DFT results

| Formula | Space group | System | Method | Remark | Result |
|---|---|---|---|---|---|
| Re<sub>3</sub>S<sub>4</sub>Br(010) surface | P2<sub>1</sub>/c | terminated by S over S and ReBr, from the bulk band edges | HSE06 | - | IP 6.57 eV |
| Ag<sub>10</sub>Si<sub>3</sub>S<sub>11</sub> | P-1 | P<sub>Si</sub>, 2i site at (0.48, 0.21, 0.46) | r2SCAN with HSE06 band edges | further charges may be stable | (+/-) charge transition level above the VBM 1.36 eV; (+/-) charge transition level below the CBM 0.65 eV |
| Ti<sub>2</sub>HfN<sub>2</sub>(011) surface | Immm | terminated by Ti over N | r2SCAN | - | WF 3.67 eV |
| B2 NiMn | Pm-3m | - | r2SCAN | - | total magnetic moment per atom 2.40 μ_B/atom |